According to r2SCAN+rVV10, the ZnIn₂Ga₂As₄Te (5 1 0) surface [#8] has a surface energy of 0.68 J/m2. According to r2SCAN meta-GGA, Pb₃Ta₄O₁₃ [#160] has an energy of formation of -2.64 eV/atom. At the Boltzmann equation in PET-MAD, on a structure that the potential relaxed and DFT didn't level, GeSi₂N₄ [#11] (temperature: 300) shows a mean lattice thermal conductivity at 300 K by the Boltzmann equation in a learned potential of 90.13 W/(m K), a lattice thermal conductivity in its best direction at 300 K by the Boltzmann equation in a learned potential of 151.12 W/(m K), a lattice thermal conductivity in its worst direction at 300 K by the Boltzmann equation in a learned potential of 52.35 W/(m K), a ratio of the best direction's lattice thermal conductivity to the worst's at 300 K by the Boltzmann equation in a learned potential of 2.89, a mean lattice thermal conductivity with one isotope of each element at 300 K by the Boltzmann equation in a learned potential of 100.87 W/(m K) and a mean width of the phonons, as a share of their frequency, at 300 K by the Boltzmann equation in a learned potential of 0.20 %. According to r2SCAN+rVV10, K₁₁Bi₅O₁₂ [#8] has a bulk modulus of 33 GPa. At the HSE06 hybrid DFT level, Li3Zr3TiNi4In3Pb [R3m] shows a computed band gap of 0.62 eV. According to DFT (PBEsol), ScTi₃N₄ [#221] has a bulk modulus of 277 GPa. According to Ziman's formula (on r2SCAN's electron-phonon coupling, with PBEsol's spin-orbit correction), ZrPd₂Pt [#123] (spin-orbit: if heavy) has a rise of the phonon-limited resistivity with temperature at 300 K in r2SCAN, with any correction for spin-orbit coupling of 0.358 % per K. When UO3 (Pm-3m) is measured, the density is 6.7 g/cm³ (δ, cubic). According to r2SCAN meta-GGA, UO₃ [#221] has a density of 6.69 g/cm³, an energy above competing phases of 19 meV/atom and a cohesive energy of 6.72 eV/atom.